{"formula": "Cs3KSe2", "sg": "P-4m2", "xc": "r2SCAN-L", "energy of formation [eV/atom]": -1.20}